formula  space group  system  theory  remark  result
InGaS2  P-6m2  -  PBE+D3(BJ)  -  minimum optical phonon frequency ω_min at the Γ point (imaginary modes negative) 13.24 cm-1
Cu2GaAlO4  P-3m1  -  PBE  -  minimum optical phonon frequency ω_min at the Γ point (imaginary modes negative) 60.98 cm-1; relative permittivity εr (electronic contribution, averaged over directions) 5.642; isotropically averaged refractive index n(λ → ∞) 2.375
Ta2O5  Pmmn  +2.25% biaxial strain in the (001) plane, other dimensions held  PET-OMat-S (machine-learned potential)  -  minimum optical phonon frequency ω_min at the Γ point (imaginary modes negative) -63.53 cm-1
copper monoxide  -  atomically thin sheet  PBEsol  -  minimum optical phonon frequency ω_min at the Γ point (imaginary modes negative) 119.5 cm-1
Na3As-type trisodium phosphide  -  -  LDA  -  minimum optical phonon frequency ω_min at the Γ point (imaginary modes negative) 84.96 cm-1
Heusler FeCo2In  -  at a pressure of 6 GPa  PBEsol  -  minimum optical phonon frequency ω_min at the Γ point (imaginary modes negative) 193.1 cm-1
TaNb6P7  P-6m2, no. 187  -  PET-MAD-S 1.6 (machine-learned potential)  -  minimum optical phonon frequency ω_min at the Γ point (imaginary modes negative) 64.57 cm-1
cubic rhenium(VI) oxide  -  +1.5% (110) biaxial strain, out-of-plane dimension fixed  PBEsol  -  minimum optical phonon frequency ω_min at the Γ point (imaginary modes negative) 331.7 cm-1
beta-GaS  P63/mmc  +1% biaxial strain in the (0001) plane  MACE-MPA-0+D3(BJ) (machine-learned potential)  -  minimum optical phonon frequency ω_min at the Γ point (imaginary modes negative) 24.63 cm-1
antifluorite dimagnesium silicide  -  -  PBEsol  -  minimum optical phonon frequency ω_min at the Γ point (imaginary modes negative) 259.8 cm-1
beta-trigermanium tetranitride  P6_3/m, no. 176  ε_biax = +0.75% in the (0001) plane  PBEsol  -  minimum optical phonon frequency ω_min at the Γ point (imaginary modes negative) 105.2 cm-1; relative permittivity εr (electronic contribution, averaged over directions) 5.239
O3-type sodium chromium oxide  -  -  PBEsol  not the ground state  minimum optical phonon frequency ω_min at the Γ point (imaginary modes negative) 187.4 cm-1